DFT results

According to r²SCAN+rVV10 with HSE06 band edges, a film of cubic SrCl₂(110) on spinel ZnAl₂S₄(100), lattice match 2 has an Ev(SrCl₂) - Ev(ZnAl₂S₄) of -0.992 eV and an Ec(SrCl₂) - Ec(ZnAl₂S₄) of 2.24 eV.
At the r²SCAN+rVV10 with HSE06 band edges level, a film of hexagonal BN(0001) on orthorhombic ThS₂(100), lattice match 2 shows an Ev(BN) - Ev(ThS₂) of 0.202 eV and an Ec(BN) - Ec(ThS₂) of 4.07 eV.
At the r²SCAN+rVV10 with HSE06 band edges level, Cmcm KCuO2(010) on R-3m Sb2Te2Se(0001) shows an Ev(KCuO₂) - Ev(Sb₂Te₂Se) of -0.694 eV and an Ec(KCuO₂) - Ec(Sb₂Te₂Se) of 2.04 eV.
According to r²SCAN+rVV10 with HSE06 band edges, Fm-3m LiF(100) on P-4m2 Ga2AsP(001) [zincblende (100)] has an Ev(LiF) - Ev(Ga₂AsP) of -5.66 eV and an Ec(LiF) - Ec(Ga₂AsP) of 4.43 eV.